First-principles data

RbLuO₂ (space group P6₃/mmc) by TASK → electron effective mass m* 0.60 mₑ
bismuth chromite (space group R-3c) by rVV10+U (remark: not the ground state) → electron effective mass m* 0.56 mₑ
YIn₂GaN₄ (space group Pmm2) by PBEsol → electron effective mass m* 0.14 mₑ
Rb₂Li₂SeTe (space group P4mm) by PBEsol → electron effective mass m* 0.24 mₑ
RbLiTeF6 (space group P312) by HISS → electron effective mass m* 1.14 mₑ
K₂CaPbO₄ (space group P2/m) by EV93 → electron effective mass m* 0.42 mₑ
barium aluminum tantalate (space group Fm-3m) by PBEsol → electron effective mass m* 0.84 mₑ
NaGaSe₂ (space group R-3m) by WC → electron effective mass m* 0.32 mₑ
Pb6S5Te (space group C2/m) by PBEsol (remark: doubtful: the gap is so narrow that the bands may be inverted) → electron effective mass m* 0.12 mₑ
Sc₂Ge₂S₇ (space group C2/m) by r2SCAN → electron effective mass m* 0.29 mₑ
Al₅P₂AsSb₂ (space group I-4m2) by HSE06 → electron effective mass m* 0.33 mₑ
BaSr3Cl4Br4 (space group I4mm) by PBEsol → electron effective mass m* 0.39 mₑ